DD-r²SCAN run on m-zirconium dioxide, selenium replacing oxygen, O site surrounded by 3 Zr atoms averaging 2.09 Å away, m_tot(q = +2) = 0 μB, m_tot(q = +1) = 1 μB, q = +2 not in its ground-state configuration (remark: it has rearranged away from the named sites; one charge is never the lowest (negative U); such values missed their lab check) finished: spectral width of the emission at T = 0 K (e⁻ capture, initial q = +2) = 0.55 eV
HSE06 run on HZO (No. 7), gold replacing hafnium, spin magnetic moments of 0 and 1 μB in charge states -1 and -2, respectively (remark: the host also self-traps holes; such values missed their lab check) finished: emission linewidth at 0 K for hole capture by the -2 charge state = 0.58 eV
HSE06 run on baddeleyite-type hafnia, pair made of sulfur replacing oxygen and an oxygen vacancy defect, 3-fold Hf-coordinated O site (mean distance 2.08 Å) and 3-fold Hf-coordinated O site (mean distance 2.08 Å), total magnetic moment 0 μB for q = 0 and 1 μB for q = -1, metastable configuration for q = 0 (remark: one charge is never the lowest (negative U); the host also self-traps holes; such values missed their lab check) finished: emission linewidth at 0 K for hole capture by the -1 charge state = 0.46 eV
DD-r²SCAN run on silicon, substitutional cadmium, spin magnetic moments of 3 and 2 μB in charge states +1 and 0, respectively (remark: the spin is unsure; such values missed their lab check) finished: spectral width of the emission at T = 0 K (e⁻ capture, initial q = +1) = 0.13 eV
HISS run on alpha-aluminum oxide, molybdenum interstitial defect, spin magnetic moments of 3 and 2 μB in charge states +3 and +2, respectively (remark: the same atoms are lower as another defect; such values missed their lab check) finished: spectral width of the emission at T = 0 K (e⁻ capture, initial q = +3) = 0.77 eV, emission linewidth at 0 K for hole capture by the +2 charge state = 0.76 eV
HISS run on 4H-silicon carbide, pair made of beryllium replacing silicon and chlorine replacing carbon, on the hexagonal site of C and the quasi-cubic site of Si, magnetic moment 0 μB at charge +1 and 1 μB at charge 0, metastable configuration at charge +1 (remark: such values missed their lab check) finished: emission linewidth at 0 K for hole capture by the 0 charge state = 0.50 eV
HSE06 run on IGZO (No. 10), pair made of nitrogen replacing oxygen and antisite zinc on the gallium sublattice, ordered cation arrangement, at the O site with 2 Ga and 2 Zn nearest neighbours, mean distance 1.99 Å, net magnetization 2 μB in charge state 0 and 1 μB in charge state -1, metastable structure in charge state -1 (remark: one charge is never the lowest (negative U); the pair isn't bound at some charges; such values missed their lab check) finished: spectral width of the emission at T = 0 K (e⁻ capture, initial q = 0) = 0.47 eV, emission linewidth at 0 K for hole capture by the -1 charge state = 0.41 eV
HSE06 run on tetragonal STO (No. 140), manganese replacing titanium, spin magnetic moments of 3 and 4 μB in charge states 0 and -1, respectively (remark: depends on the cell's size; may include a distortion of the host itself; such values missed their lab check) finished: emission linewidth at 0 K for hole capture by the -1 charge state = 0.59 eV